| compound | system | functional | remark | result |
|---|---|---|---|---|
| third transition state in the aqueous cleavage of the Si-O bond of SiF3-OSiH3 (a cluster model of SiO2) by F⁻ with NH4⁺ | 3 further explicit waters, etchant at 1 mol/L, its parts already together, associative path; at this point: 3 H transfers | B3LYP-D4/C-PCM | - | Si-O distance (bond to the leaving group) 1.793 Å; magnitude of the imaginary frequency 622 cm-1 |
| third transition state in the aqueous cleavage of the Si-O bond of Si(OH)3-OH by HF | 2 further explicit waters, etchant at 1 mol/L, associative path; at this point: Si-O breaks | B3LYP-D4/C-PCM | - | Si-O distance (bond to the leaving group) 2.262 Å; magnitude of the imaginary frequency 149 cm-1 |
| third transition state in the aqueous cleavage of the Si-O bond of Si(NH2)2(OH)-OSiH3 (a cluster model of silicon oxynitride) by H3PO4 | 3 further explicit waters, etchant at 1 mol/L, associative path; at this point: Si-O forms | B3LYP-D4/C-PCM | - | Si-O distance (bond to the leaving group) 1.665 Å; magnitude of the imaginary frequency 158 cm-1; Si-O distance (forming bond) 2.300 Å; angle between the forming bond and the bond to the leaving group 168 degrees |
| first transition state in the aqueous cleavage of the Si-O bond of Si(OH)3-OH by HO2⁻ (keeping its O-O bond) | 3 further explicit waters, etchant at 1 mol/L, associative path; at this point: Si-O forms | B3LYP-D4/C-PCM | - | Si-O distance (bond to the leaving group) 1.650 Å; magnitude of the imaginary frequency 137 cm-1; Si-O distance (forming bond) 2.346 Å; angle between the forming bond and the bond to the leaving group 85 degrees |
| 3rd TS of Si-O scission in SiO2 wet etching (etchant H3PO4, water solvent, cluster model SiF3-OSi(OH)3) | 3 further explicit waters, etchant at 1 mol/L, associative path; at this point: H transfer | B3LYP-D4/C-PCM | - | Si-O distance (bond to the leaving group) 1.876 Å; magnitude of the imaginary frequency 164 cm-1 |
| fourth transition state in the aqueous cleavage of the Si-O bond of SiF3-OB(OH)3⁻ (a cluster model of borosilicate glass) by HF2⁻ | 3 further explicit waters, etchant at 1 mol/L, associative path; at this point: Si-O breaks | B3LYP-D4/C-PCM | continuum solvation is poor at so high a charge | Si-O distance (bond to the leaving group) 2.842 Å; magnitude of the imaginary frequency 59 cm-1 |
| second transition state in the aqueous cleavage of the Si-O bond of SiF3-OSi(OH)3 (a cluster model of SiO2) by water (helped by H2PO4⁻) | 3 further explicit waters, etchant at 1 mol/L, associative path; at this point: H transfer | B3LYP-D4/C-PCM | - | Si-O distance (bond to the leaving group) 1.631 Å; magnitude of the imaginary frequency 576 cm-1 |
| the gas-phase reaction Si(CH3)3(N(CH3)2) + Si(OH)(OSiH3)3 → Si(OH)(CH3)3 + Si(OSiH3)3(N(CH3)2) | second reactant: a molecular model of a lone silanol; surface modeled: silica | ωB97X-D3(BJ) | - | Si-O distance (new bond in the first product) 1.66 Å; Si-O Mayer bond order (new bond in the first product) 1.19; Hirshfeld charge on the Si in the first product 0.44 e; Si-N distance (new bond in the second product) 1.69 Å; Si-N Mayer bond order (new bond in the second product) 1.21; Hirshfeld charge on the Si at the reaction site in the second product 0.57 e |
| aqueous Si(NHSiH3)(OSiH3)(OH)-OSiH3 | before any attack on the bond shown by the dash | B3LYP-D4/C-PCM | - | Si-O distance (bond to the leaving group) 1.630 Å |
| the first intermediate in the aqueous cleavage of the Si-O bond of Si(OH)2F-OSi(OH)3 (a cluster model of SiO2) by H3PO4 | 3 further explicit waters, etchant at 1 mol/L, associative path; at this point: adduct | B3LYP-D4/C-PCM | - | Si-O distance (bond to the leaving group) 1.660 Å |
| third intermediate in the aqueous cleavage of the Si-O bond of SiF3-OSiH3 (a cluster model of SiO2) by water (helped by HF) | 3 further explicit waters, etchant at 1 mol/L, associative path; at this point: adduct | B3LYP-D4/C-PCM | - | Si-O distance (bond to the leaving group) 1.903 Å |
| the second intermediate in the aqueous cleavage of the Si-O bond of Si(OH)F2-OSiH3 (a cluster model of SiO2) by HF2⁻ | 2 further explicit waters, etchant at 1 mol/L, associative path; at this point: adduct | B3LYP-D4/C-PCM | - | Si-O distance (bond to the leaving group) 1.738 Å |